DFT results

formula, case, theory, remark, result
clean m-HfO2(-111), surface O atom (bonded to 3 Hf; 0.5 Å below the surface's top heavy atom; one of 6 alike), r²SCAN ΔSCF on r²SCAN+rVV10 geometries, "its lab check passed, but had no case like this", "O 1s core-electron binding energy (CEBE) relative to vacuum after calibration to a single measured line 535.17 eV; O 1s CLS relative to the substrate component -0.31 eV; O 1s CLS in the initial-state approximation, relative to the substrate peak -0.42 eV; O 1s core-level shift from the substrate line (final-state part only) 0.11 eV"
clean m-ZrO2(-111), "surface O atom (bonded to 2 Zr, and to Hf of the adsorbate; 0.1 Å above the adsorbate-free surface's top heavy atom) beside intact adsorbed Hf(NEtMe)4, surface coverage 0.75 nm⁻²", PBEsol ΔSCF on r²SCAN+rVV10 geometries, "its lab check passed, but had no case like this", binding energy E_b of the oxygen 1s level with respect to the vacuum level of the surface without adsorbates (calibrated to one measured line) 534.77 eV; O 1s CLS relative to the substrate component -0.57 eV
(101)-oriented α-cristobalite SiO2 with a single-silanol surface concentration of 4.9 × 10¹⁴ cm⁻², "surface O atom (bonded to H and Si, and to Hf of the adsorbate; level with the adsorbate-free surface's top heavy atom) beside the adsorbed product of the step O-Hf(NEtMe)3* + H2O2 → O-Hf(NEtMe)2(OOH)* + HNEtMe (earlier: Hf(NEtMe)4 binds at O-H and loses NEtMe as HNEtMe), surface coverage 0.61 nm⁻²", HSE06 ΔSCF on r²SCAN+rVV10 geometries, "its lab check passed, but had no case like this; the product may have lower forms", binding energy E_b of the oxygen 1s level with respect to the vacuum level of the surface without adsorbates (calibrated to one measured line) 539.12 eV; O 1s CLS relative to the substrate component 1.17 eV
uncovered (111) face of copper, "O atom (bonded to C, and to Cu of the surface; one of 2 alike) of intact adsorbed W(CO)6, surface coverage 1.14 nm⁻²", r²SCAN ΔSCF on r²SCAN+rVV10 geometries, "its lab check passed, but had no case like this; at best metastable, as a reacted form is lower", binding energy E_b of the oxygen 1s level with respect to the Fermi energy after calibration to one experimental line 531.75 eV